Calculated properties

Task: estimate the r2SCAN+rVV10 result for a Cl atom (in Cl3Hf; bonded to Hf, and to Ga of the surface) of reacted HfCl4 (split into Cl3Hf (on F and Ga) and Cl (on Ga)) on fluorinated β-Ga2O3(010), with 2.9 terminal F and 8.7 bridging F per nm² (coverage 0.73 per nm²) (remark: the surface is metastable, as it has a lower form; other products may be lower).
Answer: d_Cl-Hf 2.47 Å, r(Cl_ads–Ga_surf) 2.45 Å and height h above the top non-H atom of the adsorbate-free slab 1.4 Å